Calculated properties

## amorphous InGaZnO4 of low density (5.24 g/cm³), Zn atom (bonded to 4 O; 3.64 Å from the defect) at interstitial H (charge +1; as a hydroxyl; nearest metals In at 2.6 Å, In at 2.7 Å, In at 2.7 Å, Zn at 2.7 Å and Zn at 3.6 Å)
r2SCAN meta-GGA results
remark: not checked against measurements; a learned potential made the glass; without the cell's charged background, about 0.2 eV higher per unit of positive charge; with the core hole its sign may differ
Zn 1s binding energy shift without final-state effects, relative to the Zn average in the defect-free film: 0.58 eV
initial-state contribution to the Zn 1s binding energy shift, referenced to the same atom with no defect present: 0.07 eV